When Zr solute in NbAl3 in No. 139 (chemical potentials bounded by the elemental phases or spontaneous vacancy formation, competing compounds not considered) is calculated with PBEsol on r2SCAN geometries (remark: the same calculation in r2SCAN missed its lab check), the equilibrium activation energy for diffusion by the Al vacancy mechanism, relative to its most stable site (Nb-rich limit) is 3.24 eV and the equilibrium activation energy for diffusion by the Al vacancy mechanism, relative to its most stable site (Al-rich limit) is 6.07 eV.

We ran r2SCAN on dissolved Co in AuAl2 in Fm-3m (rich limits set by the pure elements or spontaneous vacancies, ignoring other compounds) (remark: this method missed its lab check) and found that its equilibrium activation energy for diffusion by the Al vacancy mechanism, relative to its most stable site (Au-rich limit) is 2.22 eV and its equilibrium activation energy for diffusion by the Al vacancy mechanism, relative to its most stable site (Al-rich limit) is 5.13 eV.